| formula | system | functional | remark | result |
|---|---|---|---|---|
| corundum (Al2O3) | Be_Al center, net spin 3 μB at charge +2 and 2 μB at charge +1 | HISS | the spin is unsure; such values missed their lab check | relaxation energy (charge +2, from the geometry of charge +1) 1.51 eV; Huang Rhys factor (charge +2, from the geometry of charge +1) 22; effective phonon energy (charge +2, along the +2/+1 configuration coordinate) 60 meV; relaxation energy (charge +1, from the geometry of charge +2) 1.53 eV; Huang Rhys factor (charge +1, from the geometry of charge +2) 21; effective phonon energy (charge +1, along the +2/+1 configuration coordinate) 64 meV |
| monoclinic ZrO2 | C_i center, net spin 0 μB at charge 0 and 1 μB at charge -1, in a metastable form at charge 0 | HSE06 | one charge is never the lowest (negative U); such values missed their lab check | relaxation energy (charge 0, from the geometry of charge -1) 1.50 eV; Huang Rhys factor (charge 0, from the geometry of charge -1) 41; effective phonon energy (charge 0, along the 0/-1 configuration coordinate) 33 meV; relaxation energy (charge -1, from the geometry of charge 0) 1.43 eV; Huang Rhys factor (charge -1, from the geometry of charge 0) 32; effective phonon energy (charge -1, along the 0/-1 configuration coordinate) 40 meV |
| beta-SiC | F_C center, net spin 1 μB at charge +2 and 0 μB at charge +1 | r2SCAN | such values missed their lab check | relaxation energy (charge +2, from the geometry of charge +1) 0.95 eV; relaxation energy (charge +1, from the geometry of charge +2) 0.33 eV |
| ferroelectric orthorhombic HfO2 | Sc_Hf center, net spin 2 μB at charge +1 and 1 μB at charge 0 | r2SCAN | the same atoms are lower as another defect; one charge would lose its carrier to a band; from an extrapolated curve; such values missed their lab check | relaxation energy (charge +1, from the geometry of charge 0) 0.61 eV; Huang Rhys factor (charge +1, from the geometry of charge 0) 19 |